DFT results

bare Nb(110) following fluorine adsorption, 13.0 × 10¹⁴ cm⁻² F added, 0.92 nm² slab cell
functional: r²SCAN+rVV10
pre-modification mean Bader charge of surface Nb that becomes bonded to 3 added F: -0.10 e
post-modification mean Bader charge of surface Nb bound to 3 added F: 0.65 e
average initial length of the Nb–Nb back bonds left unbroken by the modification, for surface Nb atoms that bond to 3 added F: 2.827 angstrom
mean d(Nb–Nb) of intact back bonds, post-modification, surface Nb with 3 added F: 2.852 angstrom

freestanding Hf0.5Zr0.5O2 membrane with (001) faces and 3 cation layers, derived from the polar oIII polymorph (Pca2_1), c-axis polarization, plane-by-plane Hf/Zr alternation, 1×2 surface supercell, 1 extra O²⁻ on the positive surface and as many missing from the negative surface per 53 Å²
functional: HSE06 on r²SCAN+rVV10 geometries
remark: not checked against measurements; the bare film is only metastable; it may have no barrier to the lower form; only metastable
(E − E_bare)/N for N charge pairs placed on the film's surfaces: -2.060 eV
ionization energy shift with respect to the bare film (referenced to the bulk band edge, average of both faces): 0.64 eV

oxygen vacancy (V_O) close to the interface between amorphous Y2O3 and amorphous SiO2, layer: amorphous Y2O3, distance from interface 1: 0.7 Å, bonded atoms: 1 Si + 3 Y, Fermi level: VBM of a-Y2O3, reference: O2 molecules
functional: hybrid DFT (HSE06)
remark: one site in one model; a nearby site is lower; a lower state of another sort isn't counted; a lower structure may be missing; not checked against measurements
formation energy (q = +2): 1.62 eV

alpha-quartz SiO2 in P3_221, #154, S_O-F_O complex, spin-1/2 center with charge 0 and roughly C1 symmetry
functional: PBEsol on HSE06 geometries
remark: this charge is never the stable one
spin population summed over all F atoms: 0.00 electrons
spin population summed over all O atoms: 0.28 electrons
spin population summed over all S atoms: 0.13 electrons
spin population summed over all Si atoms: 0.58 electrons